Computed values

| Formula | Symmetry | Case | Functional | Result |
|---|---|---|---|---|
| half-Heusler ZrPdGe | F-43m | Hf substituting for Zr, 1 in 8 | evGW0@r²SCAN | calculated widest gap near the Fermi level 1.041 eV; calculated gap between filled and empty levels 1.041 eV |
| MgLi2Br4 | No. 65 | substitutional gold impurity at the magnesium site (Au_Mg), 1 out of 8 | PBEsol+D3(BJ) | calculated widest gap near the Fermi level 3.019 eV; calculated gap between filled and empty levels 0.256 eV |
| Sn2CaS3 | No. 139 | - | optB88-vdW | calculated widest gap near the Fermi level 0.528 eV; calculated gap between filled and empty levels 0.528 eV |
| PdMg2O4 | No. 74 | substitutional lithium impurity at the magnesium site (Li_Mg) (6-fold site), 1 out of 16 | PBE0 | calculated widest gap near the Fermi level 1.868 eV; calculated gap between filled and empty levels 0.855 eV; net spin moment of the cell 1 μB; largest spin moment on one atom 0.200 μB |